DFT results

Experiment gives CaMgSiO4 (Pnma) a linear thermal expansion coefficient of 10.8 10⁻⁶/K (monticellite). According to r2SCAN, quasi-harmonic to first order, monticellite (calcium magnesium orthosilicate) (#62) has a r²SCAN orientation-averaged coefficient of linear thermal expansion at 300 K of 9.2 ×10⁻⁶ K⁻¹, a r²SCAN mean coefficient of linear thermal expansion (CLTE) between 300 and 1000 K of 10.9 ×10⁻⁶ K⁻¹, a r2SCAN-calculated mean Grüneisen constant at 300 K of 1.24 and a constant-volume thermal pressure coefficient at 300 K from the r2SCAN functional of 2.92 MPa/K.
According to r2SCAN meta-GGA, cubic intermetallic Ca4MgPb3 (#229) has a shear modulus G of 13 GPa and a Young's modulus of elasticity of 35 GPa.
At the r2SCAN meta-GGA level, monoclinic intermetallic Ag4Ga (#11) shows an E_form of 0.0 eV per atom.
At the r2SCAN+rVV10 level, tetragonal In2GeTe4 (#82) (remark: without LO-TO splitting) shows a maximum zone-center phonon frequency (no LO-TO splitting) of 170 cm⁻¹.
According to r2SCAN meta-GGA, the (123) surface plane of orthorhombic intermetallic La3Mg7Tl4 (#71) has a surface energy per unit area of 0.8 J/m2.
According to r2SCAN+U, CrMoF6 (R-3) has a mass per unit volume of 4.23 g cm⁻³ and a decomposition energy (negative if stable) of -6 meV per atom.
According to Boltzmann equation in r2SCAN, with Ag's mass set to 63.5, delafossite AgScO2 (temperature: 300, mass of: Ag, mass: 63.5) has a share of κ_lat due to interband phonon tunnelling at 300 K (r2SCAN, Boltzmann equation, mass substitution on one element) of 0.87 %, a relative weight of four-phonon processes in the scattering of heat-conducting phonons at 300 K after changing the mass of one atomic species (r2SCAN Boltzmann transport) of 16.4 %, a phonon mean free path at 50% cumulative lattice thermal conductivity at 300 K (BTE, r2SCAN, one element's mass changed) of 50.3 nm, an a-axis lattice thermal conductivity κ_lat at 300 K with mass substitution on one element (r2SCAN, phonon BTE) of 21.25 W/m-K, a b-direction κ_ph at 300 K from the Peierls–Boltzmann equation at the r²SCAN level, with one element assigned a different atomic mass of 21.25 W/m-K and a κ_ph ∥ c (300 K, phonon BTE, DFT-r2SCAN, modified mass for one element) of 32.06 W/m-K.
According to r2SCAN meta-GGA, the (101) surface plane of tetragonal LaCoSi3 (lanthanum cobalt silicide) (#107) (no spin) has a surface energy per unit area of 1.4 J/m2.
At the r2SCAN+rVV10, with independent particles level, monoclinic Sc5SiTe5 (#12) shows a k (film, λ = 365 nm) of 1.84 and a n (film, λ = 365 nm) of 2.64.
According to HSE06 hybrid DFT, GeNb2O6 (C2/c) has a calculated smallest valence-to-conduction band separation at the same k-point of 2.95 eV, a mass per unit volume of 5.18 g cm⁻³ and a decomposition energy (negative if stable) of 38 meV per atom.
According to r2SCAN+rVV10, rhombohedral Pb3Sb8 (lead antimonide) (#166) has a spectral width of the hyperbolic region of 0.00 eV, a chroma of 1, a lightness in CIE L*a*b* colour space of 91, a CIELAB red–green component of -1, a b* (yellowness/blueness) of 0.0 and a minimum plasma frequency over polarization directions of 1.82 eV.
At the HSE06, on the structure from r2SCAN level, hexagonal YGaO3 (P63cm) shows an ε_∞ (HSE06) of 3.70.